{"compound": "intact Si–N bond near the interface between Si3N4 and Si(001)", "system": "1.8 Å into the amorphous Si3N4 from interface 1, total charge 0, reaction: among the atoms of Si-N + H2O, a step that breaks Si-N and O-H and forms Si-O and N-H", "method": "HISS", "remark": "one path at one site in one model; a more direct path may be much lower; more than one step, with one saddle converged; not checked against measurements", "forward barrier [eV]": 1.40, "reverse barrier [eV]": 1.72}
{"compound": "indium interstitial in amorphous La2Si2O7", "system": "charge +3, mean over cells' lowest sites", "method": "r²SCAN", "remark": "a learned potential made the glass", "Bader charge of In [e]": 2.01, "net spin moment [μB]": 0.0}
{"compound": "amorphous In-Ga-Zn oxide (In:Ga:Zn = 3:2:1)", "system": "O atom (neighbours In at 2.10 Å (which has 5 O), In at 2.11 Å (6 O), In at 2.11 Å (5 O); 3.02 Å from the defect) at an O vacancy holding one H (charge -1; as H on metal; the missing O was bonded to 2 In and 1 Ga; nearest metals In at 1.9 Å, In at 2.1 Å, Ga at 2.4 Å, Ga at 3.3 Å and Ga at 3.4 Å)", "method": "LAK on r2SCAN geometries", "remark": "such values missed their lab check; a learned potential made the glass; it may ionize in a larger cell; metals trap two of the electrons, and in HSE06 such forms are almost never as stable as charge +1", "quadrupole coupling C_Q of ¹⁷O [MHz]": 5.41, "field-gradient asymmetry η": 0.10}
{"compound": "reactant complex (RC) of the protolysis MoO2(NH2)Cl(g) + NH3(g) → MoO2(NH2)2(g) + HCl(g)", "system": "singlet", "method": "ωB97X-D3(BJ)", "entropy at 298 K and 1 bar relative to the separated reactants [J/(mol K)]": -143.7, "total Hirshfeld charge on the first reactant's atoms [e]": -0.23}
{"compound": "S/4H-SiC(11-20) at 0.9 S per nm², starting from the bare surface", "system": "removal of one surface atom as Si(g), 1.07 nm² cell", "method": "r2SCAN+rVV10", "remark": "not checked against measurements; an upper bound", "removal energy (at the easiest site found, with any ligands taken from the surface) [eV]": 8.01}
{"compound": "silanol-terminated SiO2(101) in the α-cristobalite structure, αOH = 4.9 OH/nm² (single silanols only)", "system": "reaction O-AlMeCl* + NH3 → O-AlCl(NH2)* + CH4 (co-reactant's ligand exchange; following O-H* + AlMe2Cl → O-AlMeCl* + CH4; the grafted Al is bonded to one O and one OH of the surface), 1.63 nm² cell", "method": "transition-state theory on HSE06-D3(BJ)//r2SCAN+rVV10", "remark": "r2SCAN+rVV10 missed its lab check on barriers", "log10 of the rate of crossing the barrier in s⁻¹ (from the gas at 1 Torr, per free site, 400 °C)": 0.8, "log10 of the rate constant of crossing the barrier in s⁻¹ (from the adsorbed state, 100 °C)": -5.3, "log10 of the rate constant of crossing the barrier in s⁻¹ (from the adsorbed state, 200 °C)": -1.8, "log10 of the rate constant of crossing the barrier in s⁻¹ (from the adsorbed state, 300 °C)": 0.6, "log10 of the rate constant of crossing the barrier in s⁻¹ (from the adsorbed state, 400 °C)": 2.2}
{"compound": "hydroxylated α-Al2O3(0001), with 15.3 bridging OH per nm²", "system": "reaction O-SiH2(NHtBu)* + H2O → O-SiH2(OH)* + tBuNH2 (co-reactant's ligand exchange; following O-H* + SiH2(NHtBu)2 → O-SiH2(NHtBu)* + tBuNH2; the grafted Si is bonded to one O of the surface), 1.37 nm² cell", "method": "HSE06-D3(BJ)//r2SCAN+rVV10", "computed gap of the thin slab with its surface states (before the step) [eV]": 5.49, "highest occupied level of the slab (before the step, relative to vacuum) [eV]": -6.22, "lowest unoccupied level of the slab (before the step, relative to vacuum) [eV]": -0.74, "computed gap of the thin slab with its surface states (after the step, with any gaseous product gone) [eV]": 5.97, "highest occupied level of the slab (after the step, with any gaseous product gone, relative to vacuum) [eV]": -6.92, "lowest unoccupied level of the slab (after the step, with any gaseous product gone, relative to vacuum) [eV]": -0.95}
{"compound": "ZrN", "space_group": "Fm-3m", "system": "Hf on Zr's site", "method": "optB86b-vdW on r2SCAN geometries", "remark": "not checked against measurements", "solution energy (against bulk Hf and bulk Zr) [eV]": 0.10}
{"compound": "breakup of surface-bound Mo(C6H6)2 into adsorbed Mo(C6H6) and C6H6 fragments on the (321) face of molybdenum already carrying 6.6 CO per square nanometer", "system": "1.67 nm² cell", "method": "optB88-vdW//rev-vdW-DF2", "remark": "the same calculation in rev-vdW-DF2 missed its lab check on clean surfaces' barriers; a bond is so stretched that an adsorbate may be little more than its pieces; the saddle has no imaginary mode on a rigid slab; a lower path may have been missed", "activation barrier from the adsorbed reactant [eV]": 0.64}
{"compound": "N on O's site in amorphous In-Ga-Zn oxide (In:Ga:Zn = 3:1:1)", "system": "at an O site originally bonded to Zn at 1.92 Å, In at 2.06 Å, In at 2.08 Å", "method": "HSE06 (relaxed in HSE06)", "remark": "a learned potential made the glass; not checked against measurements, and a related check on crystals missed; one site in one model; includes a lasting rearrangement of the glass", "effective correlation energy U [eV]": -0.29}
{"compound": "zircon-type HfSiO4", "system": "Y-on-Hf substitution, charge 0, spin 1/2, about C1 symmetry, nucleus: O with 1 Si at 1.66 Å and 2 Hf at 2.11 to 2.82 Å, with the most spin", "method": "HSE", "remark": "the defect's images may have set the spin's place", "isotropic ¹⁷O hyperfine coupling a [MHz]": -54.7, "axial ¹⁷O hyperfine coupling b (A∥ = a + 2b) [MHz]": -90.8, "quadrupole coupling eQVzz/h of ¹⁷O [MHz]": -9.54, "field-gradient asymmetry η": 0.78, "net spin on the atom (in its Voronoi cell) [electrons]": 0.561, "net s spin on the atom (in its PAW sphere) [electrons]": 0.011}
{"compound": "amorphous indium gallium zinc oxide with an atomic ratio of In:Ga:Zn = 4:1:1", "system": "O atom (neighbours In at 2.06 Å (which has 6 O), In at 2.06 Å (5 O), In at 2.20 Å (6 O)), defect-free, quenched sample 5, 1 eV broadening, energy scale calibrated to ZnO's measured peak", "method": "LAK with a full core hole on r2SCAN geometries", "remark": "such values missed their lab check; a learned potential made the glass", "onset of the O K-edge absorption (where the cross-section reaches 0.25 Mb) [eV]": 531.37, "centroid of the O K-edge absorption (over 528 to 548 eV) [eV]": 538.09, "peak energy of the O K-edge absorption (1st of 2 peaks) [eV]": 532.9, "peak energy of the O K-edge absorption (2nd of 2 peaks) [eV]": 537.4}